HISS run on Ag2BaMgSi in #119 finished: softest optical mode frequency at q = 0 (negative if unstable) = 54.83 cm⁻¹
PET-OMat-S (machine-learned potential) run on Na2MnSnI6 in R3 finished: softest optical mode frequency at q = 0 (negative if unstable) = 35.39 cm⁻¹